DFT results

The band of the symmetric stretch of H bonded to B and Mo (mixed with the antisymmetric stretch of H bonded to B and Mo; the highest in wavenumber of 3 such; one mode per cell) at the reacting site after the step BH3 → BH2* + H* on pristine Mo(110) slab (cell covering 1.1 square nanometres) was studied in r²SCAN+rVV10 (remark: not checked against measurements; the product may have lower forms), where its infrared intensity (per cell, field normal to the surface) equals 0.0 km/mol.
Within r²SCAN+rVV10, a C atom (bonded to O and 2 C, and to C of the surface; one of 2 alike) of intact adsorbed acetylacetone (enol) on bare diamond(100), with symmetric dimers (2×1) (coverage 0.99 per nm²) (remark: at best metastable, as a reacted form is lower) is found to have a bond length C-O of 1.41 Å, a shortest bond length C-C of 1.51 Å, a longest bond length C-C of 1.57 Å, a bond length C-C (to the surface) of 1.57 Å and a height above the adsorbate-free surface's top heavy atom of 1.6 Å.
An ordered monolayer of the carboxylic acid C9H18O2 (R-COOH → RCOO* + H*, R = octyl, H* on a surface anion) on bare hexagonal La2O3(0001) (4.99 molecules per nm², 2 per cell) was studied in rev-vdW-DF2 (remark: not checked against measurements; includes a rearrangement of the surface), where its reaction energy per molecule (from the uncoated surface and the gas, negative if favourable) equals -2.21 eV and its reaction energy per area (from the uncoated surface and the gas, negative if favourable) equals -11.0 eV/nm².
bixbyite Y2O3(111) with 3.1 bridging OH nm⁻², after Br substitution of 2.1 OH nm⁻² (simulation cell with a 1.94 nm² cross-section parallel to the surface) was studied in RPBE//r²SCAN+rVV10, where its shift of the vacuum level from the unmodified surface (against the potential deep in the slab) equals 1.38 eV.